Crystal & Symmetry & Method & Result \\
\hline
Cu$_2$SnSeS$_2$ & Cmc2$_1$ & r2SCAN meta-GGA & mean phonon frequency (Cu) 112 cm-1; mean phonon frequency (Sn) 132 cm-1; mean phonon frequency (Se) 144 cm-1; mean phonon frequency (S) 259 cm-1 \\
Ba$_2$CrWO$_6$ & I4/mmm & r²SCAN+U & mean phonon frequency (Ba) 102 cm-1; mean phonon frequency (Cr) 233 cm-1; mean phonon frequency (W) 193 cm-1; mean phonon frequency (O) 399 cm-1 \\
BaLaAuSe3 & Cmcm & r²SCAN+rVV10 & mean phonon frequency (Ba) 79 cm-1; mean phonon frequency (La) 110 cm-1; mean phonon frequency (Au) 51 cm-1; mean phonon frequency (Se) 131 cm-1 \\
SrB$_2$O$_4$ (strontium metaborate) & Pbcn & r2SCAN meta-GGA & mean phonon frequency (Sr) 140 cm-1; mean phonon frequency (B) 909 cm-1; mean phonon frequency (O) 515 cm-1 \\
Ba$_6$Lu$_2$W$_3$O$_{18}$ & R-3m & r2SCAN meta-GGA & mean phonon frequency (Ba) 100 cm-1; mean phonon frequency (Lu) 147 cm-1; mean phonon frequency (W) 194 cm-1; mean phonon frequency (O) 402 cm-1 \\
NaGeNbO$_5$ & P2$_1$/c & r2SCAN meta-GGA & mean phonon frequency (Na) 165 cm-1; mean phonon frequency (Ge) 300 cm-1; mean phonon frequency (Nb) 256 cm-1; mean phonon frequency (O) 454 cm-1 \\
monoclinic Y2O3 & C2/m & r2SCAN meta-GGA & mean phonon frequency (Y) 193 cm-1; mean phonon frequency (O) 395 cm-1 \\
NaBaZrF$_7$ & Pnma & r2SCAN meta-GGA & mean phonon frequency (Na) 172 cm-1; mean phonon frequency (Ba) 98 cm-1; mean phonon frequency (Zr) 252 cm-1; mean phonon frequency (F) 285 cm-1 \\
HfTiS$_6$ & Pm & r²SCAN+rVV10 & mean phonon frequency (Hf) 136 cm-1; mean phonon frequency (Ti) 248 cm-1; mean phonon frequency (S) 258 cm-1 \\
NiCoF$_4$ & Cmmm & r²SCAN+U & mean phonon frequency (Ni) 234 cm-1; mean phonon frequency (Co) 225 cm-1; mean phonon frequency (F) 306 cm-1 \\
Er$_2$SiO$_4$S & Cmce & r2SCAN meta-GGA & mean phonon frequency (Er) 127 cm-1; mean phonon frequency (Si) 607 cm-1; mean phonon frequency (O) 483 cm-1; mean phonon frequency (S) 255 cm-1 \\
Ta2GaC MAX phase & P63/mmc & r2SCAN meta-GGA & mean phonon frequency (Ta) 153 cm-1; mean phonon frequency (Ga) 153 cm-1; mean phonon frequency (C) 637 cm-1 \\
Sc$_4$InN$_3$ & P6$_3$/mmc & r2SCAN meta-GGA & mean phonon frequency (Sc) 271 cm-1; mean phonon frequency (In) 103 cm-1; mean phonon frequency (N) 469 cm-1 \\
rhombohedral gadolinium oxide fluoride & - & r2SCAN meta-GGA & mean phonon frequency (Gd) 142 cm-1; mean phonon frequency (O) 413 cm-1; mean phonon frequency (F) 274 cm-1 \\
Ca2Cu2Ga & Immm & r2SCAN meta-GGA & mean phonon frequency (Ca) 159 cm-1; mean phonon frequency (Cu) 120 cm-1; mean phonon frequency (Ga) 129 cm-1 \\
Cd$_7$ZnTe$_8$ & F-43m & r²SCAN+rVV10 & mean phonon frequency (Cd) 96 cm-1; mean phonon frequency (Zn) 126 cm-1; mean phonon frequency (Te) 108 cm-1 \\
Ca3(SeO4)(TeO3)2 & P21 & r2SCAN meta-GGA & mean phonon frequency (Ca) 211 cm-1; mean phonon frequency (Te) 186 cm-1; mean phonon frequency (Se) 332 cm-1; mean phonon frequency (O) 418 cm-1 \\
SnSbF$_5$ & Pbcm & r²SCAN+rVV10 & mean phonon frequency (Sn) 117 cm-1; mean phonon frequency (Sb) 158 cm-1; mean phonon frequency (F) 244 cm-1 \\
spinel Ho$_2$CdS$_4$ & - & r²SCAN+rVV10 & mean phonon frequency (Ho) 107 cm-1; mean phonon frequency (Cd) 100 cm-1; mean phonon frequency (S) 240 cm-1 \\
YPdGa & Pnma & r2SCAN meta-GGA & mean phonon frequency (Y) 126 cm-1; mean phonon frequency (Pd) 112 cm-1; mean phonon frequency (Ga) 149 cm-1 \\
zircon gadolinium orthovanadate & - & r2SCAN meta-GGA & mean phonon frequency (Gd) 134 cm-1; mean phonon frequency (V) 431 cm-1; mean phonon frequency (O) 427 cm-1 \\
IrPTe & Pbca & r2SCAN meta-GGA & mean phonon frequency (Ir) 149 cm-1; mean phonon frequency (P) 348 cm-1; mean phonon frequency (Te) 164 cm-1 \\
Ni$_4$TiGeO$_8$ & F-43m & r²SCAN+U & mean phonon frequency (Ni) 232 cm-1; mean phonon frequency (Ti) 367 cm-1; mean phonon frequency (Ge) 290 cm-1; mean phonon frequency (O) 461 cm-1 \\
Li10B14O25Cl2 & F23 & r2SCAN meta-GGA & mean phonon frequency (Li) 345 cm-1; mean phonon frequency (B) 875 cm-1; mean phonon frequency (O) 596 cm-1; mean phonon frequency (Cl) 159 cm-1 \\